Task: estimate the MACE-MPA-0 (machine-learned potential) result for TlIn₃Br₄ [Cmmm, no. 65].
Answer: Voigt–Reuss–Hill shear modulus 6.82 GPa, E_Hill 18.39 GPa, Poisson's ratio (Voigt–Reuss–Hill average) 0.348, longitudinal acoustic velocity (polycrystalline average) 2.499 km s⁻¹, aggregate shear-wave velocity VS 1.208 km s⁻¹ and Debye temperature ΘD from the average sound velocity 119.7 K

Q: What does TASK give for Ba3SnS4O [R3m]?
A: The electron band mass is 0.93 m₀.

Q: What does evGW@r²SCAN give for Sr₂ZnSe₂F₂ [P4̄m2, no. 115]?
A: The calculated minimum vertical band gap is 4.234 eV.

Q: What does SevenNet-0 (machine-learned potential) give for Co3CuAl4 [P4/mmm] (remark: without LO-TO splitting)?
A: The highest Γ-point phonon frequency is 342 cm⁻¹.